r²SCAN predicts that Th2N2ClF (space group P4/nmm) (temperature: 300) has a lattice thermal conductivity in its best direction at 300 K by the Boltzmann equation in r2SCAN of 8.22 W/(m K), a lattice thermal conductivity in r2SCAN at 300 K in the worst direction of 1.09 W/(m K), a ratio of the lattice thermal conductivity in r2SCAN at 300 K in the best direction to that in the worst of 7.5, a mean lattice thermal conductivity with one isotope of each element at 300 K by the Boltzmann equation in r2SCAN of 5.88 W/(m K), a mean width of the phonons, as a share of their frequency, in r2SCAN at 300 K of 2.2 % and a share of the lattice thermal conductivity that is tunnelling between modes at 300 K by the Boltzmann equation in r2SCAN of 4 %.
r²SCAN gives cubic BAs (space group F-43m) (temperature: 300) a lattice thermal conductivity in its best direction at 300 K by the Boltzmann equation in r2SCAN of 1404.5 W/(m K), a mean lattice thermal conductivity with one isotope of each element at 300 K by the Boltzmann equation in r2SCAN of 1649.56 W/(m K), a share of the heat-carrying phonons' scattering that is by four-phonon collisions at 300 K by the Boltzmann equation in r2SCAN of 24 %, a free path beyond which half of the heat is carried at 300 K by the Boltzmann equation in r2SCAN of 1288.1 nm, a lattice thermal conductivity along a at 300 K by the Boltzmann equation in r2SCAN of 1404.5 W/(m K) and a lattice thermal conductivity along b at 300 K by the Boltzmann equation in r2SCAN of 1404.5 W/(m K). Experimentally, it has a thermal conductivity of 1260 W/(m K) (zincblende, single crystal, 298 K, isotopically pure 10B, highest of many spots, time-domain thermoreflectance).
r²SCAN gives half-Heusler SnNiTi (space group F-43m) (temperature: 300) a lattice thermal conductivity in its best direction at 300 K by the Boltzmann equation in r2SCAN of 17.70 W/(m K), a lattice thermal conductivity in its worst direction at 300 K by the Boltzmann equation in r2SCAN of 17.70 W/(m K), a ratio of the best direction's lattice thermal conductivity to the worst's at 300 K by the Boltzmann equation in r2SCAN of 1.00, a mean lattice thermal conductivity with one isotope of each element at 300 K by the Boltzmann equation in r2SCAN of 18.71 W/(m K), a mean width of the phonons, as a share of their frequency, at 300 K by the Boltzmann equation in r2SCAN of 0.6 % and a share of the lattice thermal conductivity that is tunnelling between modes at 300 K by the Boltzmann equation in r2SCAN of 0.0 %.
r²SCAN gives TaScCa2O6 (space group R3) (temperature: 300, grain: 20) a lattice thermal conductivity in its best direction at 300 K by the Boltzmann equation in r2SCAN of 5.73 W/(m K), a mean lattice thermal conductivity with one isotope of each element at 300 K by the Boltzmann equation in r2SCAN of 5.50 W/(m K), a share of the heat-carrying phonons' scattering that is by four-phonon collisions at 300 K by the Boltzmann equation in r2SCAN of 5 % and a free path beyond which half of the heat is carried at 300 K by the Boltzmann equation in r2SCAN of 47.0 nm.
r²SCAN predicts that Sn2La2O7 (space group Fd-3m) (temperature: 300, grain: 20) has a lattice thermal conductivity in its best direction at 300 K by the Boltzmann equation in r2SCAN of 6.98 W/(m K), a mean lattice thermal conductivity with one isotope of each element at 300 K by the Boltzmann equation in r2SCAN of 7.01 W/(m K), a share of the heat-carrying phonons' scattering that is by four-phonon collisions at 300 K by the Boltzmann equation in r2SCAN of 5 % and a free path beyond which half of the heat is carried at 300 K by the Boltzmann equation in r2SCAN of 117.1 nm.
r²SCAN predicts that Sc2MgS4 (space group P-3m1) (temperature: 300) has a lattice thermal conductivity in its best direction at 300 K by the Boltzmann equation in r2SCAN of 8.51 W/(m K), a mean lattice thermal conductivity with one isotope of each element at 300 K by the Boltzmann equation in r2SCAN of 7.65 W/(m K), a share of the heat-carrying phonons' scattering that is by four-phonon collisions at 300 K by the Boltzmann equation in r2SCAN of 5 % and a free path beyond which half of the heat is carried at 300 K by the Boltzmann equation in r2SCAN of 67.3 nm.
r²SCAN predicts that PtPbO3 (space group Cmcm) (temperature: 300) has a lattice thermal conductivity in its best direction at 300 K by the Boltzmann equation in r2SCAN of 31.76 W/(m K), a lattice thermal conductivity in r2SCAN at 300 K in the worst direction of 4.56 W/(m K), a ratio of the lattice thermal conductivity in r2SCAN at 300 K in the best direction to that in the worst of 7.0, a mean lattice thermal conductivity with one isotope of each element at 300 K by the Boltzmann equation in r2SCAN of 16.60 W/(m K), a mean width of the phonons, as a share of their frequency, in r2SCAN at 300 K of 1.0 % and a share of the lattice thermal conductivity that is tunnelling between modes at 300 K by the Boltzmann equation in r2SCAN of 1 %.
r²SCAN predicts that ordered Zr0.5Ti0.5O2 (space group Pca2_1) (temperature: 300) has a lattice thermal conductivity in its best direction at 300 K by the Boltzmann equation in r2SCAN of 4.02 W/(m K), a mean lattice thermal conductivity with one isotope of each element at 300 K by the Boltzmann equation in r2SCAN of 3.52 W/(m K), a share of the heat-carrying phonons' scattering that is by four-phonon collisions at 300 K by the Boltzmann equation in r2SCAN of 4 % and a free path beyond which half of the heat is carried at 300 K by the Boltzmann equation in r2SCAN of 15.6 nm.
r²SCAN gives Zn2SrAs2 (space group P-3m1) (temperature: 300, grain: 50) a lattice thermal conductivity in its best direction at 300 K by the Boltzmann equation in r2SCAN of 5.87 W/(m K), a lattice thermal conductivity in its worst direction at 300 K by the Boltzmann equation in r2SCAN of 3.29 W/(m K), a ratio of the best direction's lattice thermal conductivity to the worst's at 300 K by the Boltzmann equation in r2SCAN of 1.78, a mean lattice thermal conductivity with one isotope of each element at 300 K by the Boltzmann equation in r2SCAN of 5.05 W/(m K), a mean width of the phonons, as a share of their frequency, at 300 K by the Boltzmann equation in r2SCAN of 2.1 % and a free path beyond which half of the heat is carried at 300 K by the Boltzmann equation in r2SCAN of 46.2 nm.
r²SCAN predicts that Li2GeWN4 (space group Pmn2_1) (temperature: 300) has a lattice thermal conductivity in its best direction at 300 K by the Boltzmann equation in r2SCAN of 40.14 W/(m K), a lattice thermal conductivity in r2SCAN at 300 K in the worst direction of 11.09 W/(m K), a ratio of the lattice thermal conductivity in r2SCAN at 300 K in the best direction to that in the worst of 3.6, a mean lattice thermal conductivity with one isotope of each element at 300 K by the Boltzmann equation in r2SCAN of 25.64 W/(m K), a mean width of the phonons, as a share of their frequency, in r2SCAN at 300 K of 0.8 % and a share of the lattice thermal conductivity that is tunnelling between modes at 300 K by the Boltzmann equation in r2SCAN of 1 %.
r²SCAN predicts that ReSr2NaO6 (space group P2_1/c) (temperature: 300) has a lattice thermal conductivity in its best direction at 300 K by the Boltzmann equation in r2SCAN of 2.44 W/(m K), a mean lattice thermal conductivity with one isotope of each element at 300 K by the Boltzmann equation in r2SCAN of 2.11 W/(m K), a mean width of the phonons, as a share of their frequency, in r2SCAN at 300 K of 3.5 %, a share of the lattice thermal conductivity that is tunnelling between modes in r2SCAN at 300 K of 15 %, a share of the heat-carrying phonons' scattering that is by four-phonon collisions at 300 K by the Boltzmann equation in r2SCAN of 11 % and a free path beyond which half of the heat is carried at 300 K by the Boltzmann equation in r2SCAN of 22.3 nm.
r²SCAN gives Pt3Zn2O8 (space group P2/m) (temperature: 300) a lattice thermal conductivity in its best direction at 300 K by the Boltzmann equation in r2SCAN of 33.52 W/(m K), a lattice thermal conductivity in r2SCAN at 300 K in the worst direction of 8.27 W/(m K), a ratio of the lattice thermal conductivity in r2SCAN at 300 K in the best direction to that in the worst of 4.1, a mean lattice thermal conductivity with one isotope of each element at 300 K by the Boltzmann equation in r2SCAN of 25.15 W/(m K), a mean width of the phonons, as a share of their frequency, in r2SCAN at 300 K of 0.9 % and a share of the heat-carrying phonons' scattering that is by four-phonon collisions at 300 K by the Boltzmann equation in r2SCAN of 7 %.